Simulation summary

Crystal; Symmetry; System; Theory; Remark; Nearest-neighbor Co–C distance (4 C atoms) [Å]; Co–C bond-stretching stiffness for each of the 4 C atoms closest to Co [eV/Å²]
3C-SiC; F-43m; Co on Si's site, charge +1; HSE06; from a small supercell, whose images affect the defect strongly; 1.87; 9.2